Simulation summary

LDA (SIESTA, on a learned potential's structure, single-ζ) run on Σ3(112) boundary in molybdenum containing an interstitial carbon impurity at site 1 finished: specific resistance = 0.8942 fΩ m²
ωB97M-V (PySCF, def2-TZVPD, basis: def2-QZVPPD) run on compound H2(HO)Si–OSiF3 finished: Si-O bond energy = 6.236 eV, reaction energy with an F atom = -0.606 eV
PET-MAD (a learned potential) run on O adsorbed on monolayer Os on W(110) under -2% strain finished: O adsorption energy at 1/4 ML = -3.76 eV, O adsorption energy from 1/4 to 1/2 ML = -3.12 eV, O adsorption energy from 1/2 to 1 ML = -2.66 eV, upright O vibration at 1/4 ML = 487 cm⁻¹
PET-MAD (a learned potential) run on Ir Σ17(223) GB with interstitial H at site 2 and substitutional P at the small-volume site finished: segregation energy per defect = -0.502 eV, boundary energy = 0.658 J/m², excess volume = 0.651 Å
PET-MAD (a learned potential) run on (10-11) GB in Ru interstitially doped with C at positions 2 and 3 finished: segregation energy per defect = -0.233 eV, excess volume = 0.885 Å
PET-MAD (a learned potential) run on Ru (11-23) GB (form 2) + tight-site vacancy finished: segregation energy per defect = -2.15 eV, boundary energy = 1.86 J/m², excess volume = 0.277 Å
PET-MAD (a learned potential) run on O hop in model A, entry 71 (Si(111)/SiO2 interface, path Si(0)-Si(+2)-NH with NH replacing O, r(Si-Si) = 2.41 Å, θ(Si-O-Si) = 148°) at ε = +1.0% finished: formation energy relative to the atom in crystalline Si = -1.72 eV, energy change in the hop = 4.00 eV
PET-MAD (a learned potential) run on one carbon atom moving along the Si⁰–Si⁺¹–O pathway at the model A interface between (111) silicon and SiO2 (entry 40, with a 2.33 Å Si–Si bond and a 140° Si–O–Si angle) finished: energy change in the hop = 2.12 eV, migration barrier = 2.38 eV
r2SCAN (VASP) run on O2 interacting with the Re(0001) slab carrying 3/4 ML of chemisorbed oxygen finished: O2 dissociation barrier = 0.16 eV, O2 dissociative adsorption energy = -6.77 eV, work function before O2 arrives = 6.24 eV
PET-MAD (a learned potential) run on Σ9(114) grain boundary in Mo with O at interstitial sites 1 and 3 finished: segregation energy per defect = -2.67 eV, boundary energy = -2.21 J/m², excess volume = 0.679 Å
PET-MAD (a learned potential) run on Ar hopping along C(for Si⁰)-Si²⁺-O at a Si(001)/SiO2 interface, model A (entry 15: Si-Si 2.34 Å, Si-O-Si 138°) finished: formation energy relative to the atom in crystalline Si = -5.37 eV, migration barrier = 0.275 eV
PET-MAD (a learned potential) run on a Σ13(320) grain boundary in Ir with Si for its roomy atom finished: segregation energy per defect = -0.446 eV, excess volume = 0.904 Å
PET-MAD (a learned potential) run on Si migration along O-Si⁴⁺-O at a thick Si(001)/SiO2 interface under +5.0% strain (model A, around site 18, Si-O-Si angles 136° and 129°) finished: formation energy relative to the atom in crystalline Si = 3.59 eV, migration barrier = 1.56 eV
r2SCAN (our DFT code) run on oxygen on Be(0001) at -3% strain finished: O adsorption energy at 1/4 ML = -3.71 eV, O adsorption energy from 1/4 to 1/2 ML = -3.19 eV, O adsorption energy from 1/2 to 1 ML = -0.42 eV, change in work function at 1/4 ML = 0.18 eV
kinetic Monte Carlo on the mean of r2SCAN and BEEF-vdW run on O_ads on Ir(111) covered with one monolayer of Rh and then dosed with 30 L of O2 at 200 K finished: oxygen coverage = 0.48 ML
PET-MAD (a learned potential) run on S hopping along Si⁴⁺-CH2(for O)-Al(for Si⁴⁺) in amorphous SiO2, model B (across 1: Si-O-Si 114°) at -2.1% strain with charge -1 finished: energy change in the hop = -0.159 eV, migration barrier = 1.88 eV